Crystal	Space group	System	Method	Remark	Formation energy per atom [eV/atom]
In5AlAs2P4	No. 1	-	r2SCAN	-	-0.42
Ga4Al3P3Sb4	R3m	-	r²SCAN+D3(BJ)	-	-0.29
ZrNbW2N4	No. 187	-	vdW-DF-cx	doubtful: it includes the strain energy of another functional's geometry	-1.10
InGaAl8N4P6	No. 8	-	PBEsol	-	-0.51
CdAl4SbAs3Se	No. 6	-	PBEsol	-	-0.38
L12 Fe3Ni	-	-	PET-OMat-S (machine-learned potential)	-	0.05
MgScCu2	Fm-3m	-	r²SCAN+D3(BJ)	-	-0.21
Sc6As2Se3S	C2	-	r²SCAN+rVV10	doubtful: it includes the strain energy of another functional's geometry	-1.86
Ba6Se3S2	C2	-	LAK	doubtful: it includes the strain energy of another functional's geometry	-2.12
BaRhPt2Ga4	No. 166	-	PBEsol	-	-0.68
SrMgLaIn	No. 99	-	r²SCAN+SOC	doubtful: it includes the strain energy of another functional's geometry	-0.34
Sn4Ge6S2Te5Se3	No. 6	-	r2SCAN	doubtful: it includes the strain energy of another functional's geometry	-0.16
Ni4InSb	No. 63	-	MACE-MPA-0 (machine-learned potential)	-	-0.17
HfZr2STe5	Cm	-	r²SCAN+D3(BJ)	-	-1.17
In3P2As	No. 25	-	PBEsol	-	-0.19
InAlGa3BP6	No. 8	-	PBEsol	-	-0.25
IrCoGe2	No. 225	-	PBEsol	-	-0.06
Sc3Au2CuZn3	No. 189	-	PET-OMat-S (machine-learned potential)	doubtful: it relaxed to a cell whose proportions differ from the given one's by over 8%	-0.56
Co2ZrGe2	No. 139	-	r2SCAN	-	-0.43
FePtCu2	I-4m2	-	vdW-DF-C09	doubtful: it includes the strain energy of another functional's geometry	-0.03
PdAu5Cu4	No. 65	-	HSE06	-	-0.12
La3Pt2Cu4	No. 12	-	HSE06	doubtful: it includes the strain energy of another functional's geometry	-0.65
AuAlClBr3	P1	-	rVV10	-	-1.04
LiCdTi2Al2Ga2	No. 42	-	r²SCAN+SOC	doubtful: it includes the strain energy of another functional's geometry	-0.31
Ba2Mg2PbGe	No. 74	-	LDA	-	-0.56
U2Ir2Sn	No. 127	-	HSE06	doubtful: it includes the strain energy of another functional's geometry	-0.87
Ag2CdGeSeTe3	No. 8	-	r2SCAN	-	-0.24
Mo4Ni3	No. 191	-	LDA	-	-0.01
ZrHgS2	No. 166	-	HSE06	-	-1.28
Pt5S4	No. 14	-	PET-MAD-S 1.6 (machine-learned potential)	-	-0.43
HfPtS4	No. 12	freestanding sheet, 1 layer	r²SCAN+D3(BJ)	-	-1.09
La2Ir2Cu	Immm	-	r2SCAN	-	-0.62